DFT results

ordered Sn0.5Ge0.5C (space group Cm) | PET-OMAD-S+D3(BJ) (machine-learned potential) | energy of mixing from SnC and GeC in the P63mc structure: 24.70 meV/atom